Calculated properties

1. SnMoV₂ (No. 123): r2SCAN imaginary dielectric function ε2 (interband only) at 3 eV 23, imaginary dielectric function ε2 (interband only) at 5 eV 14